{"compound": "TiN (titanium(III) nitride)", "space_group": "Fm-3m, #225", "system": "(110) facet, 16.5 Å thick slab, stepped cleavage, 4.23 × 5.98 Å surface cell, Ti atom 1.50 Å below the topmost atom", "method": "r2SCAN", "remark": "r2SCAN probably overstates the clean faces' magnetism", "Bader charge [e]": 1.72, "shortest Ti-N distance [Å]": 2.017}